monoclinic NiPtSi2 in P21/m, neutral Pt vacancy by r2SCAN → change in net magnetic moment per vacancy 0.00 Bohr magnetons
Ti2SnO6 in P42/mnm, neutral O vacancy by r2SCAN → change in net magnetic moment per vacancy 0.00 Bohr magnetons
Ca4Ag3Zn in Pmm2, neutral Zn vacancy by r2SCAN+rVV10 → change in net magnetic moment per vacancy 0.00 Bohr magnetons
2H-MoS2 in P63/mmc, neutral Mo vacancy by r2SCAN+rVV10 → change in net magnetic moment per vacancy 0.00 Bohr magnetons
RuIrO4 in Cmmm, neutral O vacancy by r2SCAN → change in net magnetic moment per vacancy 0.06 Bohr magnetons
Fe2Co3Ge in P-3m1, neutral Co vacancy by r2SCAN → change in net magnetic moment per vacancy -2.37 Bohr magnetons
orthorhombic Sr4Ag3Cd in Pmm2, neutral Sr vacancy by r2SCAN → change in net magnetic moment per vacancy 0.00 Bohr magnetons
tetragonal Fe3Ir4 in I4/mmm, neutral Fe vacancy by r2SCAN → change in net magnetic moment per vacancy -3.26 Bohr magnetons
monoclinic Mg2CdSe3 in Cc, neutral Se vacancy by r2SCAN+rVV10 → change in net magnetic moment per vacancy 0.00 Bohr magnetons
tetragonal AgIn2AlAs2Te2 in P-4m2, neutral Ag vacancy by r2SCAN+rVV10 → change in net magnetic moment per vacancy 0.00 Bohr magnetons
tetragonal AgMg2GaTe4 in I-42m, neutral Te vacancy by r2SCAN+rVV10 → change in net magnetic moment per vacancy 0.00 Bohr magnetons
tetragonal Al2GeTe in I-42d, neutral Al vacancy by r2SCAN+rVV10 → change in net magnetic moment per vacancy 1 Bohr magnetons
Nb2AlC MAX phase in P63/mmc, neutral Al vacancy by PBEsol → change in net magnetic moment per vacancy 0.00 Bohr magnetons
orthorhombic La3GaO6 in Cmc21, neutral O vacancy by HSE06 → change in net magnetic moment per vacancy 0.00 Bohr magnetons
orthorhombic ScPt2In2 in Pmmn, neutral Sc vacancy by r2SCAN → change in net magnetic moment per vacancy 0.00 Bohr magnetons
monoclinic Bi3InS6 in P21/m, neutral S vacancy by HSE06+D3 → change in net magnetic moment per vacancy 0.00 Bohr magnetons